DFT results

## isolated slab with 8 metal-atom layers built from bulk ferroelectric Pca21 ZrO2 in the (101) orientation, polar axis c, with 2 × (OH⁻ added on the positive face and H⁺ added on the negative face) per 37 Å² cell
one-shot HSE06 on r²SCAN+rVV10 orbitals and geometries results
remark: not checked against measurements
energy of the crystal that it was cut from relative to the bulk monoclinic (P21/c) phase: 62.4 meV per cation